DFT results

R-3c AlF3(0001) on C2/c Y2SiO5(11-1) / r2SCAN+rVV10 with HSE06 band edges / valence offset (film less substrate): -4.49 eV / conduction offset (film less substrate): -0.305 eV
lanthanum oxysulfide (011̄1)/indium antimonide (110) heterojunction / r2SCAN+rVV10 with HSE06 band edges / valence offset (film less substrate): -1.86 eV / conduction offset (film less substrate): 2.13 eV
CuBS₂(101)/tetragonal hafnium oxide (001) heterojunction / r2SCAN+rVV10 with HSE06 band edges / valence offset (film less substrate): 3.38 eV / conduction offset (film less substrate): -0.184 eV
silver copper sulfide (100)/AgCd₂GaS₄(010) heterojunction / r2SCAN+rVV10 with HSE06 band edges / valence offset (film less substrate): 0.904 eV / conduction offset (film less substrate): -0.193 eV
magnesium hydride (100)/tin telluride (100) heterojunction / r2SCAN+rVV10 with HSE06 band edges / valence offset (film less substrate): -3.22 eV / conduction offset (film less substrate): 1.41 eV
barium metasilicate (001)/hafnium disulfide (0001) heterojunction / r2SCAN+rVV10 with HSE06 band edges / valence offset (film less substrate): 0.156 eV / conduction offset (film less substrate): 4.77 eV
Pm-3m CsBr(100) on C2/m Ga2O3(100) / r2SCAN+rVV10 with HSE06 band edges / valence offset (film less substrate): 3.44 eV / conduction offset (film less substrate): 4.84 eV
LiC(101)/hexagonal gallium nitride (101̄0) heterojunction / r2SCAN+rVV10 with HSE06 band edges / valence offset (film less substrate): -1.28 eV / conduction offset (film less substrate): 0.165 eV